Computed values

Q: What does DFT (r2SCAN) give for the (111) surface of UAl3 (Pm-3m) (4.9 Å film) (remark: not the ground state)?
A: The work function is 3.6 eV.

Task: estimate the r²SCAN+D4+SOC result for the (001) face of triclinic Rb$_{2}$AgPS$_{4}$ (P$\bar{1}$, No. 2) (10.1 Å thick) (remark: doubtful: it includes the strain energy of another functional's geometry).
Answer: γ$_{surf}$ 0.2 J m⁻²

Q: What does WC give for the (11-20) surface of InGaP2 (R-3m) (9.9 Å film)?
A: The EA is 4.0 eV.

Q: What does DFT-PBEsol give for the (001) face of orthorhombic Au$_{2}$Cu$_{3}$ (Immm, No. 71) (14.6 Å thick)?
A: The DOS within ~0.2 eV of E$_{F}$ is 0.299 states/eV per atom.

Q: What does DFT (r2SCAN) give for rhombohedral Zr$_{3}$S$_{2}$Se$_{4}$ (R3, No. 146) (remark: doubtful: it includes the strain energy of another functional's geometry)?
A: The formation energy from the elements is -1.7 eV atom⁻¹.

Q: What does DFT-PBEsol give for the (010) face of monoclinic RaCoN$_{3}$ (C2/m, No. 12) (8.9 Å thick)?
A: The γ$_{surf}$ is 0.4 J m⁻².

Task: estimate the HSEsol result for the (110) face of L-Mg$_{2}$NF (5.9 Å thick).
Answer: IP 4.4 eV

Task: estimate the DFT (r2SCAN) result for monoclinic NbFeSe$_{2}$ (P2$_{1}$/c, No. 14) (remark: doubtful: it includes the strain energy of another functional's geometry).
Answer: formation energy from the elements -0.6 eV atom⁻¹

Q: What does PBEsol+DMFT give for Bi-site Co in rhombohedral Bi$_{2}$Se$_{3}$ (R$\bar{3}$m, No. 166) (1 out of 14)?
A: The largest lasting magnetic moment of any d shell in the paramagnetic regime is 0.074 μ_B and the largest unscreened (instantaneous) d-shell local moment is 1.284 μ_B.

Q: What does PBEsol+DMFT give for tetragonal Rh$_{3}$Cu (I4/mmm, No. 139)?
A: The largest lasting magnetic moment of any d shell in the paramagnetic regime is 0.130 μ_B and the largest unscreened (instantaneous) d-shell local moment is 1.289 μ_B.

Task: estimate the rMS-RPBEl result for the (110) face of tetragonal ZnAl$_{3}$ (P4/mmm, No. 123) (10.0 Å thick) (remark: doubtful).
Answer: DOS within ~0.2 eV of E$_{F}$ 0.338 states/eV per atom

Q: What does hybrid DFT (HSE06) give for the (100) face of monoclinic CsCo$_{3}$O$_{6}$ (C2/m, No. 12) (9.4 Å thick)?
A: The magnetic moment per atom is 0.2 μB/atom.